## Sc-Zr-Ru-Ga compound ScZrRuGa (#99)
DFT (r2SCAN) results
unscreened free-electron (Drude) plasma energy: 2.55 eV
minimum principal-axis bare plasma energy ħω_p,min: 2.13 eV
position of the lowest plasmon resonance: 14.09 eV
fraction of incident sunlight absorbed by an opaque specimen: 43 %
VLT (10 nm film): 16 %
hyperbolic bandwidth: 0.00 eV

## Zr₃NiPt₂Zn₂Al (#38)
DFT (r2SCAN) results
D(E_F): 0.58 per eV per atom

## La-Co-Ga compound LaCo₂Ga₉ (#191)
DFT (r2SCAN) results
shortest Co–Ga distance: 2.25 angstrom
shortest La–Ga distance: 3.41 angstrom

## Mn-Au-Ga compound MnAu₈Ga₂ (#2)
DFT (r2SCAN) results
D(E_F): 0.26 per eV per atom

## Ca3ZrNb2N6 (C2/m)
DFT (r2SCAN) results
K_0: 195 GPa

## rhombohedral B₄C (#166)
DFT (r2SCAN) results
volume per atom: 7 Å3/atom

## SrZn2GaAl (I4mm)
DFT (r2SCAN) results
plasma frequency: 6.03 eV
√⟨v_F²⟩: 9.40 ×10⁵ m/s
product of resistivity and mean free path: 13.0 ×10⁻¹⁶ Ω m²
minimum unscreened plasma frequency: 5.77 eV
ω_p,max: 6.53 eV
resistivity–mean free path product along the best axis: 11.9 ×10⁻¹⁶ Ω m²

## Ni-In compound Ni₂In₃ (#164)
DFT (r2SCAN) results
unscreened free-electron (Drude) plasma energy: 5.18 eV
minimum principal-axis bare plasma energy ħω_p,min: 4.35 eV
position of the lowest plasmon resonance: 12.52 eV
fraction of incident sunlight absorbed by an opaque specimen: 45 %
VLT (10 nm film): 25 %
hyperbolic bandwidth: 0.00 eV